Task: estimate the PBEsol result for an Al-for-Ge substitution in GeSi2C2Sn in P3m1, #156 (1 out of 4) (remark: doubtful: it includes the strain energy of another functional's geometry).
Answer: energy of substitution 0.3 eV

Q: What does PBEsol give for an In-for-Ge substitution (next to 2 Ge and 2 Si) in Ge5Si in Cm, #8 (+1% biaxial strain in the (001) plane, 1/25 doping) (remark: doubtful)?
A: The energy of substitution is 0.6 eV.

Q: What does revPBE+D3(BJ) give for Br substituting for Te in rock-salt CaTe in Fm-3m (1 in 16)?
A: The energy of substitution is 0.2 eV.

Task: estimate the PBEsol result for a Sb-for-Sn substitution in pyrite-type SnO2 in Pa-3, #205 (1 out of 8) (remark: doubtful).
Answer: energy of substitution 1.3 eV

Task: estimate the PET-OMat-S (machine-learned potential) result for a P-for-Ge substitution (site 8 of 8) in SnSi7Ge8 in P1, #1 (1 out of 16).
Answer: energy of substitution 0.1 eV

Task: estimate the PET-OMat-S (machine-learned potential) result for a S-for-P substitution in Zn2PBr in R3m, #160 (+1% biaxial strain in the (0001) plane (indexed on the ordered cell), 1 in 7).
Answer: energy of substitution -0.6 eV

Task: estimate the r2SCAN result for an As-for-S substitution in PdSeS in P2_1/c, #14 (1 out of 8) (remark: doubtful: it includes the strain energy of another functional's geometry).
Answer: energy of substitution 0.3 eV

Task: estimate the PET-OMAD-S (machine-learned potential) result for Ta substituting for W in HfWO5 in Pmma (1 in 4).
Answer: energy of substitution -1.1 eV

Q: What does PET-OMat-S+D3(BJ) (machine-learned potential) give for a Sb-for-Mo substitution in MoWS4 in P-6m2, #187 (+2% biaxial strain in the (0001) plane, 1/4 doping)?
A: The energy of substitution is 5.1 eV.

Task: estimate the PBEsol result for a Si-for-P substitution in rock salt SnP (1 out of 16).
Answer: energy of substitution 0.7 eV

Task: estimate the MACE-MPA-0+D3(BJ) (machine-learned potential) result for a Ge-for-Al substitution in AlGa3O6 in R3, #146 (1 out of 4).
Answer: energy of substitution 3.9 eV

Q: What does rev-vdW-DF2 give for a Sb-for-Sn substitution in SnZrTe4 in P-3m1, #164 (1 out of 4)?
A: The energy of substitution is 0.3 eV.

Task: estimate the PET-OMat-S (machine-learned potential) result for a Ga-for-Si substitution (next to 2 Ge and 2 Si) in SiGe in I-4m2, #119 (1 out of 15).
Answer: energy of substitution 0.2 eV

Q: What does PBEsol give for a Ga-for-B substitution in hexagonal ReB2 (1 out of 16)?
A: The energy of substitution is 3.4 eV.

Q: What does MACE-MPA-0 (machine-learned potential) give for a Si-for-P substitution in Na3As-type Li3P (1 out of 6)?
A: The energy of substitution is 2.4 eV.

Task: estimate the PET-MAD-S 1.6 (machine-learned potential) result for an Al-for-Si substitution (site 6 of 7) in Ge3Si7 in Cm, #8 (1 out of 21).
Answer: energy of substitution 0.5 eV